Formula	Symmetry	System	Theory	Result
cesium copper oxide CsCu3O2	P-3m1	temperature: 300	Boltzmann equation in PET-MAD, on a structure that the potential relaxed and DFT didn't	wave-like tunneling fraction of κL at room temperature from the Boltzmann transport equation with a machine learning potential 10 %; relative weight of the four-phonon channel in the scattering of phonons that carry heat, from MLIP-based Boltzmann transport at room temperature 17 %; mean free path above which phonons carry half of the heat at room temperature (Boltzmann transport, machine-learned potential) 3.6 nm
Hg2CdTe2Br2	I2_12_12_1	temperature: 300	Boltzmann equation in PET-MAD, on a structure that the potential relaxed and DFT didn't	wave-like tunneling fraction of κL at room temperature from the Boltzmann transport equation with a machine learning potential 29 %; relative weight of the four-phonon channel in the scattering of phonons that carry heat, from MLIP-based Boltzmann transport at room temperature 22 %; mean free path above which phonons carry half of the heat at room temperature (Boltzmann transport, machine-learned potential) 15.8 nm
La2ZnO2S2	P4_2/nmc	temperature: 300	Boltzmann equation in PET-MAD, on a structure that the potential relaxed and DFT didn't	wave-like tunneling fraction of κL at room temperature from the Boltzmann transport equation with a machine learning potential 2 %; relative weight of the four-phonon channel in the scattering of phonons that carry heat, from MLIP-based Boltzmann transport at room temperature 5 %; mean free path above which phonons carry half of the heat at room temperature (Boltzmann transport, machine-learned potential) 19.6 nm
cesium strontium mercury antimonide Cs2SrHgSb2	Pmc2_1	temperature: 300	Boltzmann equation in PET-OMAD, on a structure that the potential relaxed and DFT didn't	wave-like tunneling fraction of κL at room temperature from the Boltzmann transport equation with a machine learning potential 33 %; relative weight of the four-phonon channel in the scattering of phonons that carry heat, from MLIP-based Boltzmann transport at room temperature 14 %; mean free path above which phonons carry half of the heat at room temperature (Boltzmann transport, machine-learned potential) 6.4 nm
SrSnB2O6	R-3	temperature: 300	Boltzmann equation in PET-MAD, on a structure that the potential relaxed and DFT didn't	wave-like tunneling fraction of κL at room temperature from the Boltzmann transport equation with a machine learning potential 5 %; relative weight of the four-phonon channel in the scattering of phonons that carry heat, from MLIP-based Boltzmann transport at room temperature 9 %; mean free path above which phonons carry half of the heat at room temperature (Boltzmann transport, machine-learned potential) 33.6 nm
potassium copper vanadium sulfide K2CuVS4	Fddd	temperature: 300	Boltzmann equation in PET-MAD, on a structure that the potential relaxed and DFT didn't	wave-like tunneling fraction of κL at room temperature from the Boltzmann transport equation with a machine learning potential 31 %; relative weight of the four-phonon channel in the scattering of phonons that carry heat, from MLIP-based Boltzmann transport at room temperature 22 %; mean free path above which phonons carry half of the heat at room temperature (Boltzmann transport, machine-learned potential) 2.2 nm
scandium thorium fluoride ScThF7	Cmme	temperature: 300	Boltzmann equation in PET-MAD, on a structure that the potential relaxed and DFT didn't	wave-like tunneling fraction of κL at room temperature from the Boltzmann transport equation with a machine learning potential 14 %; relative weight of the four-phonon channel in the scattering of phonons that carry heat, from MLIP-based Boltzmann transport at room temperature 17 %; mean free path above which phonons carry half of the heat at room temperature (Boltzmann transport, machine-learned potential) 12.6 nm
delafossite CuCoO2	R-3m	temperature: 300, grain: 20	Boltzmann equation in PET-MAD, on a structure that the potential relaxed and DFT didn't	wave-like tunneling fraction of κL at room temperature from the Boltzmann transport equation with a machine learning potential 0.0 %; relative weight of the four-phonon channel in the scattering of phonons that carry heat, from MLIP-based Boltzmann transport at room temperature 11 %; mean free path above which phonons carry half of the heat at room temperature (Boltzmann transport, machine-learned potential) 135.8 nm; κl,avg (grain size 20 nm, 300 K, MLIP-BTE) 18.38 W/(m·K)
AcPO4	P2_1/c	temperature: 300	Boltzmann equation in PET-MAD, on a structure that the potential relaxed and DFT didn't	wave-like tunneling fraction of κL at room temperature from the Boltzmann transport equation with a machine learning potential 10 %; relative weight of the four-phonon channel in the scattering of phonons that carry heat, from MLIP-based Boltzmann transport at room temperature 9 %; mean free path above which phonons carry half of the heat at room temperature (Boltzmann transport, machine-learned potential) 18.4 nm
thulium uranium oxide Tm2UO6	P321	temperature: 300	Boltzmann equation in PET-OMat, on a structure that the potential relaxed and DFT didn't	wave-like tunneling fraction of κL at room temperature from the Boltzmann transport equation with a machine learning potential 10 %; relative weight of the four-phonon channel in the scattering of phonons that carry heat, from MLIP-based Boltzmann transport at room temperature 3 %; mean free path above which phonons carry half of the heat at room temperature (Boltzmann transport, machine-learned potential) 49.0 nm
Na2SrCdSb2	Pmc21	temperature: 300	Boltzmann equation in PET-MAD, on a structure that the potential relaxed and DFT didn't	wave-like tunneling fraction of κL at room temperature from the Boltzmann transport equation with a machine learning potential 20 %; relative weight of the four-phonon channel in the scattering of phonons that carry heat, from MLIP-based Boltzmann transport at room temperature 10 %; mean free path above which phonons carry half of the heat at room temperature (Boltzmann transport, machine-learned potential) 8.5 nm
AgRhO2	R-3m	temperature: 300	Boltzmann equation in PET-MAD, on a structure that the potential relaxed and DFT didn't	wave-like tunneling fraction of κL at room temperature from the Boltzmann transport equation with a machine learning potential 0.0 %; relative weight of the four-phonon channel in the scattering of phonons that carry heat, from MLIP-based Boltzmann transport at room temperature 16 %; mean free path above which phonons carry half of the heat at room temperature (Boltzmann transport, machine-learned potential) 80.7 nm